Simulation summary

Within mBJ, chalcopyrite MgSiAs2 in I-42d is found to have a hole effective mass m$_{h}$* harmonically averaged over directions of 0.314 m_e.
Within DFT (r2SCAN), Hg3Zn2S3Se2 in Cm is found to have a hole effective mass m$_{h}$* harmonically averaged over directions of 0.137 m_e.